We ran transition-state theory on optB88-vdW//r2SCAN+rVV10 on the reaction Cu(dmap)2 → C10H23CuN2O2* + H* (by C-H scission; Cu(dmap)2 = bis(1-dimethylamino-2-propoxo)copper) on bare Ru(0001) (1.57 nm² cell, gas at 10 Pa) (remark: r2SCAN+rVV10 missed its lab check on sticking probabilities; other bonds change too) and found that its base-10 logarithm of the reverse rate coefficient in s⁻¹ at 250 °C is 3.2 and its log10 of the reaction probability per surface collision at 250 °C is 0.0. When the reaction WF6 → WF5* + F* at a full inhibitor layer of acetic acid (bound by AcOH → C2H3O2* + ½ H2; 7.4 per nm²), less one molecule per cell, on clean W(110) surface (in-plane cell area 1.48 nm², pressure of the gas 10 Pa) is calculated with transition-state theory on r2SCAN+rVV10 (remark: not checked against measurements; from a constrained structure, not a true saddle; the inhibitors move aside, over an unknown barrier; with estimated vibrations), the base-10 logarithm of the reverse rate coefficient in s⁻¹ at 400 °C is 4.0. When the reaction [C6H6N]* + GaCl3 → Cl* + [C6H6N]GaCl2 at a full inhibitor layer of aniline (bound by aniline → C6H6N* + ½ H2; 4.5 per nm²) on clean (100) surface of TiN (in-plane cell area 1.78 nm², pressure of the gas 10 Pa) is calculated with transition-state theory on optB88-vdW//r2SCAN+rVV10 (remark: not checked against measurements; an unconfirmed saddle; with estimated vibrations), the base-10 logarithm of the reverse rate coefficient in s⁻¹ at 250 °C is 8.3 and the log10 of the reaction probability per surface collision at 250 °C is -11.5.